Computed values

| compound | space group | system | method | remark | ΔE_sub [eV] |
|---|---|---|---|---|---|
| CO2 | P3121 | Ga substituting for C, 1 in 9 | SevenNet-l3i5 (machine-learned potential) | - | -2.4 |
| GeSi7 | R3m | Ga substituting for Si (site 1 of 7), 1 in 28 | LAK | doubtful: it includes the strain energy of another functional's geometry | 0.6 |
| MoTaS4 | No. 187 | yttrium replacing tantalum, substitution level 1/4 | PBE | doubtful: it includes the strain energy of another functional's geometry | 0.5 |
| NiRuSi4 | No. 123 | palladium replacing ruthenium, substitution level 1/4 | PET-MAD-S 1.6 (machine-learned potential) | - | 0.4 |
| Cu3InO2 | No. 166 | zinc replacing copper, substitution level 1/12 | r2SCAN | doubtful: it includes the strain energy of another functional's geometry | 0.1 |
| La-123 (Cu3LaBa2O7) | - | sulfur replacing oxygen (site 4 of 4), substitution level 1/14 | PBE | - | 2.6 |
| CdSiCTe | No. 160 | indium replacing cadmium, substitution level 1/7 | LDA | doubtful: it includes the strain energy of another functional's geometry | -0.8 |
| thortveitite-type Sc2Si2O7 | - | titanium replacing scandium, substitution level 1/10 | PBE | - | 2.4 |
| ordered PbZr0.5Ti0.5O3 | No. 99 | fluorine replacing oxygen (next to 1 Zr), substitution level 1/18 | PBEsol | - | 0.3 |
| PtSeTe | Cm | Br substituting for Te (site 1 of 3), 1 in 9 | PET-OMat-S (machine-learned potential) | - | 0.3 |
| NaCl-type AlAs | - | selenium replacing arsenic, substitution level 1/27 | vdW-DF-cx | doubtful: it includes the strain energy of another functional's geometry | -0.9 |
| rutile GeO2 | No. 136 | silver replacing germanium, -2% biaxial strain in the (001) plane, 1/8 doping | PBE | - | 6.7 |
| Sc3Y2N5 | No. 12 | oxygen replacing nitrogen (next to 3 Sc and 3 Y), substitution level 1/15 | PBEsol | doubtful | -3.4 |
| Al6P4AsSb | No. 8 | selenium replacing phosphorus (site 2 of 4), substitution level 1/12 | PBE | doubtful: it includes the strain energy of another functional's geometry | 0.8 |
| Ti2ZrHf3N6 | No. 2 | niobium replacing titanium, substitution level 1/4 | LDA | doubtful: it includes the strain energy of another functional's geometry | 1.3 |
| ordered TiS0.5Se1.5 | No. 156 | iodine replacing selenium (site 2 of 3), substitution level 1/12 | r2SCAN+D3(BJ) | - | 0.2 |
| Ge5SiN8 | R-3m | Ga substituting for Ge (4-fold site), 1 in 10 | PET-OMat-S (machine-learned potential) | - | 0.4 |
| CSi7 | Amm2 | P substituting for C, 1 in 4 | PBEsol | - | -2.0 |
| CaGe2 | No. 164 | cadmium replacing calcium, substitution level 1/9 | MACE-MPA-0 (machine-learned potential) | - | 1.9 |
| Ca2BiNbO6 | Amm2 | Ta substituting for Nb, 1 in 4 | PBE | - | -0.4 |
| ordered InSe0.75S0.25 | No. 156 | bismuth replacing selenium (site 1 of 3), substitution level 1/12 | PBE+D3(BJ) | - | 2.0 |
| SnSr2S4 | No. 40 | gallium replacing tin, substitution level 1/4 | SevenNet-l3i5 (machine-learned potential) | - | -0.1 |
| BN | No. 187 | carbon replacing nitrogen (site 1 of 2), substitution level 1/18 | LDA | doubtful: it includes the strain energy of another functional's geometry | 5.5 |
| D022 Al3Zr | - | cadmium replacing aluminum (site 2 of 2), substitution level 1/27 | PET-OMAD-S (machine-learned potential) | - | 0.8 |